Q: What does r2SCAN+rVV10 give for monoclinic C9H15CoNO7P2 (Cc, #9)?
A: The electron mass (along c) is 13 m_e.

Task: estimate the r²SCAN result for CrNi2Pt (I-4m2).
Answer: mean Bader basin volume (Cr) 9.5 Å³, mean Bader basin volume (Ni) 11.0 Å³ and mean Bader basin volume (Pt) 17.7 Å³